Calculated properties

Crystal  Symmetry  Case  Theory  Remark  Result
CuGa2AsTe2  I-4m2, #119  at 300 K  r2SCAN+rVV10  -  κL along a 16 W/m·K; κL along b 16 W/m·K; phonon thermal conductivity parallel to c 9.8 W/m·K
Tl2B2Se7  C2/c, #15  at 600 K  r2SCAN+rVV10  -  lattice thermal conductivity κL 0.36 W/m·K; lattice thermal conductivity without isotope scattering 0.36 W/m·K; lattice thermal conductivity including grain-boundary scattering (100 nm grains) 0.34 W/m·K; lattice thermal diffusivity (D_lat) 0.23 mm²/s; CV/V 1.56 MJ/(m³ K); heat-capacity-weighted anharmonic linewidth (% of frequency) 7.2
Zr2Al4C5  R-3m, #166  at 300 K  r2SCAN  -  upper cut-off frequency enclosing 50% of the integrated spectral thermal conductivity κ(ω) 157 cm^-1; upper cut-off frequency enclosing 90% of the integrated spectral thermal conductivity κ(ω) 342 cm^-1
Ag2ZnAlF7  Imma  holes  r2SCAN+SOC  The holes are so heavy that they may hop rather than move in bands, which the calculation assumes  maximum power factor divided by relaxation time at 300 K 3.5 ×10¹⁰ W/(m K² s); maximum power factor divided by relaxation time at 600 K 2.9 ×10¹⁰ W/(m K² s); maximum power factor divided by relaxation time at 900 K 2.4 ×10¹⁰ W/(m K² s)
Ag2GaBSe4  I-4, #82  at 300 K  r2SCAN  -  κL along a 0.75 W/m·K; κL along b 0.75 W/m·K; phonon thermal conductivity parallel to c 0.53 W/m·K
ordered MgTe0.5S0.5  R3m, #160  -  r2SCAN and r2SCAN+rVV10  -  ωLO,max 394 cm^-1
K5CuSb2  R-3m, #166  -  HSE06  -  high-frequency dielectric constant 5.74; refraction index 2.39; birefringence Δn 0.355; normal-incidence reflectance below the band gap 0.169; electronic contribution to the polarizability 40.8 Å³ per formula unit
Sr2MnTiO6  Fm-3m, #225  -  r2SCAN+U  -  average volume per atom 11.4 Å3/atom